| Crystal | Symmetry | System | Functional | Remark | Result |
|---|---|---|---|---|---|
| Cu11Sb3 | Pm | Co substituting for Cu (site 6 of 6), 1 in 22 | DFT-PBEsol | - | near-Fermi-level density of states (DOS, window half-width ≈ 0.4 eV) 0.345 states/eV per atom; spin polarisation of the electronic states near the Fermi level -4.79 %; max. atomic spin moment m_s 0.214 μB |
| AlCu₄Ag₂(11-20) surface | #160 | film thickness 5.5 Å | DFT-PBEsol | doubtful | near-Fermi-level density of states (DOS, window half-width ≈ 0.2 eV) 0.397 states/eV per atom |